{"formula": "the gas-phase reaction SiH3OH → SiH2OH + H", "xc": "PBE0-D3(BJ)", "remark": "not checked against measurements", "reaction enthalpy at 298 K [kJ/mol]": 366.7, "reaction entropy at 298 K and 1 bar [J/(mol K)]": 121}